SrPbZrTiO6 (Pmm2) by MACE-MPA-0 (machine-learned potential) (remark: doubtful: the cell and its end members may not have kept one structure) => energy of mixing ΔE$_{mix}$ (reference states: Pb$_{2}$ZrTiO$_{6}$ and Sr$_{2}$ZrTiO$_{6}$, both in space group P4mm) -2.175 meV/atom